DFT results

[HSE06 with spin–orbit coupling] strontium yttrate (space group #63), electrons as charge carriers: Seebeck coefficient at 300 K (doping 1e+18 per cm³) = -458 μV/K, Seebeck coefficient at 300 K (doping 1e+19 per cm³) = -264 μV/K, Seebeck coefficient at 300 K (doping 1e+20 per cm³) = -100 μV/K, Seebeck coefficient at 300 K (doping 1e+21 per cm³) = -24 μV/K
[HSE06 with spin–orbit coupling] potassium lutetium sulfide (space group #166), electrons as charge carriers: Seebeck coefficient at 300 K (doping 1e+18 per cm³) = -530 μV/K, Seebeck coefficient at 300 K (doping 1e+19 per cm³) = -334 μV/K, Seebeck coefficient at 300 K (doping 1e+20 per cm³) = -152 μV/K, Seebeck coefficient at 300 K (doping 1e+21 per cm³) = -41 μV/K
[r2SCAN with spin–orbit coupling] Ag3Bi3SnSe8 (space group R-3m), electrons (remark: The undoped crystal's own electrons and holes change the coefficient by 10 μV/K or more up to 10¹⁹ per cm³ at 300 K, up to 10²⁰ at 600 K and up to 10²⁰ at 900 K, and the second set's often at heavier doping and lower temperature too. Those values, of which some even have their sign reversed, hang on the gap, and on giving electrons and holes the same relaxation time. r2SCAN usually makes a gap too narrow. HSE06 gives these bands a gap of 0.45 eV): Seebeck coefficient at 300 K (doping 1e+18 per cm³) = 81 μV/K, Seebeck coefficient at 300 K (doping 1e+19 per cm³) = -143 μV/K, Seebeck coefficient at 300 K (doping 1e+20 per cm³) = -70 μV/K, Seebeck coefficient at 300 K (doping 1e+21 per cm³) = -28 μV/K
[r2SCAN with spin–orbit coupling] HgSnS (space group #63), hole carriers (remark: The undoped crystal's own electrons and holes change the coefficient by 10 μV/K or more up to 10²⁰ per cm³ at 300 K, up to 10²⁰ at 600 K and up to 10²⁰ at 900 K, and the second set's often at heavier doping and lower temperature too. Those values, of which some even have their sign reversed, hang on the overlap, and on giving electrons and holes the same relaxation time. r2SCAN can close a real gap. HSE06 gives these bands no gap): Seebeck coefficient at 300 K (doping 1e+18 per cm³) = -15 μV/K, Seebeck coefficient at 300 K (doping 1e+19 per cm³) = -14 μV/K, Seebeck coefficient at 300 K (doping 1e+20 per cm³) = -4 μV/K, Seebeck coefficient at 300 K (doping 1e+21 per cm³) = 16 μV/K